Computed values

[rev-vdW-DF2] reaction CuCl* → Cu* + Cl* on Al/Cu-terminated θ-CuAl2(101) (remark: it probably has a faster way to split): length of the breaking Cu-Cl bond in the transition state = 2.84 angstrom, modulus of the imaginary harmonic frequency of the transition structure on a rigid slab = 53 cm⁻¹, net Bader charge of the adsorbate at the transition state = -1.63 e, ΔE_ZPE‡ for the forward reaction = -0.01 eV